Within r²SCAN+rVV10, Rb₂BiInS₄ in No. 13 is found to have a net magnetic moment μ of 0.0 μB/atom.
Bi₂AuTe₄ in No. 166 was studied in r²SCAN+rVV10, where its net magnetic moment μ equals 0.0 μB/atom.
Within r2SCAN meta-GGA, HfC (hafnium(IV) carbide) in No. 194 is found to have a net magnetic moment μ of 0.0 μB/atom.
BeScB3O7 in C2221 was studied in HSE06 hybrid DFT, where its net magnetic moment μ equals 0.0 μB/atom.
KSr2YPtZn3 in P-6m2 was studied in r²SCAN+rVV10 (remark: the magnetic order is undecided), where its net magnetic moment μ equals 0.0 μB/atom.
Na₂BiSbSe₄ in No. 10 was studied in r2SCAN meta-GGA, where its net magnetic moment μ equals 0.0 μB/atom.
Within r²SCAN+rVV10, TlHo₃(AsO₄)₄ in No. 59 (remark: 4f moments left out) is found to have a net magnetic moment μ of 0.0 μB/atom.
GdSb₁₇As₆S₃₆ in No. 1 was studied in r²SCAN+rVV10 (remark: the magnetic order is undecided), where its net magnetic moment μ equals 0.1 μB/atom.
Within r2SCAN meta-GGA, Ba24InSb7(BO3)8 in P-3m1 is found to have a net magnetic moment μ of 0.0 μB/atom.
AgBe2AlO4 in R-3m was studied in HSE06 hybrid DFT, where its net magnetic moment μ equals 0.0 μB/atom.
Within r²SCAN+U, Y₇HfW₇SiO₃₂ in No. 1 (remark: the magnetic order is undecided) is found to have a net magnetic moment μ of 0.1 μB/atom.
Within r2SCAN meta-GGA, Ni₃Ir₂Zn₄GeSb in No. 65 is found to have a net magnetic moment μ of 0.0 μB/atom.
Within r²SCAN+rVV10, ordered In₀.₈Ga₀.₂As in No. 160 is found to have a net magnetic moment μ of 0.0 μB/atom.
K₄MgO₃ in No. 9 was studied in r²SCAN+rVV10, where its net magnetic moment μ equals 0.0 μB/atom.
Ca5Ag2Bi in I4/mcm was studied in r2SCAN meta-GGA, where its net magnetic moment μ equals 0.1 μB/atom.
Within r²SCAN+rVV10, Si2O(PO4)2 in P1 is found to have a net magnetic moment μ of 0.0 μB/atom.
Within r2SCAN meta-GGA, Lu₄Si₆P₃N₁₇ in No. 8 is found to have a net magnetic moment μ of 0.0 μB/atom.
Within r²SCAN+D4, LiH2AsO4 in Pna21 is found to have a net magnetic moment μ of 0.0 μB/atom.
Within r2SCAN meta-GGA, Cu₂SiO₃ in No. 36 is found to have a net magnetic moment μ of 0.0 μB/atom.
Within r2SCAN meta-GGA, TaWSi in No. 189 is found to have a net magnetic moment μ of 0.0 μB/atom.
K₂MoO₄ (potassium orthomolybdate) in No. 227 was studied in r²SCAN+U+rVV10, where its net magnetic moment μ equals 0.0 μB/atom.
Mg₃W₄Se₄S₄Cl₆ in No. 1 was studied in r²SCAN+rVV10, where its net magnetic moment μ equals 0.0 μB/atom.
Within r²SCAN+rVV10, NdSe₂ (neodymium diselenide) in No. 14 (remark: 4f moments left out) is found to have a net magnetic moment μ of 0.0 μB/atom.
WRu₂Ir in No. 40 was studied in r2SCAN meta-GGA, where its net magnetic moment μ equals 0.0 μB/atom.
Sr₇PdSc₁₆Se₃₂ in No. 2 was studied in HSEsol, where its net magnetic moment μ equals 0.0 μB/atom.
Cs18Ti4O17 in P-1 was studied in r2SCAN meta-GGA, where its net magnetic moment μ equals 0.0 μB/atom.
Zr₃Ta₈C₇ in No. 164 was studied in DFT (PBEsol), where its net magnetic moment μ equals 0.0 μB/atom.
Within r²SCAN+U+rVV10, PbMn₄O₉ in No. 12 is found to have a net magnetic moment μ of 0.9 μB/atom.
Within r²SCAN+U+rVV10, Zn₂P₂Se₆ (zinc phosphorus triselenide) in No. 15 is found to have a net magnetic moment μ of 0.0 μB/atom.
Within r2SCAN meta-GGA, CsKZnPH in No. 36 is found to have a net magnetic moment μ of 0.0 μB/atom.
Rb₄BeNb₂Te₈ in No. 2 was studied in r²SCAN+rVV10, where its net magnetic moment μ equals 0.0 μB/atom.
Mg₇MnInGa₇Al₈O₃₂ in No. 1 was studied in r2SCAN meta-GGA (remark: the magnetic order is undecided), where its net magnetic moment μ equals 0.1 μB/atom.